First-principles data

We ran CCSD(T)//ωB97X-D3(BJ) on ion-pair production in the gas phase (e + IrOBr<sub>2</sub> → IrBr<sub>2</sub>⁺ + O⁻ + e) (remark: not checked against measurements; some of this molecule's thresholds have a large triples correction; a ground state's spin is unsure) and found that its thermochemical threshold energy at 0 K is 12.63 eV.
We ran B2GP-PLYP-D3(BJ)//ωB97X-D3(BJ) on the gas-phase dissociative ionization e⁻ + TiCl4(OMe2) → TiCl4 + Me2O⁺ + 2 e⁻ (remark: not checked against measurements) and found that its thermochemical threshold energy at 0 K is 10.26 eV.
We ran B2GP-PLYP-D3(BJ)//ωB97X-D3(BJ) on the gas-phase dissociative electron attachment e⁻ + SiH2(NsBu2) → SiH2⁻ + NsBu2 (remark: not checked against measurements) and found that its thermochemical threshold energy at 0 K is 1.94 eV.
When Cl atom loss from gaseous BCl<sub>2</sub>(OSiH<sub>3</sub>) upon electron attachment, with rearrangement of the BCl(OSiH<sub>3</sub>)⁻ fragment is calculated with CCSD(T)//ωB97X-D3(BJ) (remark: not checked against measurements), the thermochemical threshold energy at 0 K is 2.51 eV.
We ran CCSD(T)//ωB97X-D3(BJ) on the dissociation of an isolated GaH<sub>2</sub>(NH<sub>3</sub>) molecule into GaH(NH<sub>3</sub>) and H⁻ upon capture of a free electron (remark: not checked against measurements) and found that its thermochemical threshold energy at 0 K is 1.25 eV.
When the gas-phase dissociative ionization e⁻ + Hf(OMe)4(NCMe) → Hf(OMe)4⁺ + MeCN + 2 e⁻ (NCMe: acetonitrile) is calculated with PBE0-D3(BJ)//ωB97X-D3(BJ) (remark: not checked against measurements), the thermochemical threshold energy at 0 K is 9.21 eV.
When the gas-phase ion-pair formation e⁻ + AlH2(NMe2) → AlH(NMe2)⁺ + H⁻ + e⁻ is calculated with PBE0-D3(BJ)//ωB97X-D3(BJ) (remark: not checked against measurements), the thermochemical threshold energy at 0 K is 9.61 eV.
We ran B2GP-PLYP-D3(BJ)//ωB97X-D3(BJ) on ion-pair production in the gas phase (e + GeH<sub>2</sub>Cl → GeHCl⁺ + H⁻ + e) (remark: not checked against measurements) and found that its thermochemical threshold energy at 0 K is 10.67 eV.
When the gas-phase dissociative ionization e⁻ + IrF → Ir + F⁺ + 2 e⁻ is calculated with PBE0-D3(BJ)//ωB97X-D3(BJ) (remark: not checked against measurements; includes a large, rough spin-orbit shift), the thermochemical threshold energy at 0 K is 21.37 eV.
When the gas-phase dissociative electron attachment e⁻ + Sn(O)Me → SnMe⁻ + O is calculated with r2SCAN-D4//ωB97X-D3(BJ) (remark: not checked against measurements), the thermochemical threshold energy at 0 K is 2.91 eV.
We ran ωB97M-V//ωB97X-D3(BJ) on the dipolar dissociation (DD) channel e⁻ + C<sub>2</sub>F<sub>5</sub>I → [CF<sub>3</sub>]⁻ + [CF<sub>2</sub>I]⁺ + e⁻ (gas phase) (parent molecule: pentafluoroiodoethane) (remark: not checked against measurements) and found that its thermochemical threshold energy at 0 K is 10.12 eV.
We ran ωB97M-V//ωB97X-D3(BJ) on the gas-phase dissociative ionization e⁻ + SiMe3(OtBu) → SiMe3⁺ + OtBu + 2 e⁻ (remark: not checked against measurements) and found that its thermochemical threshold energy at 0 K is 11.18 eV.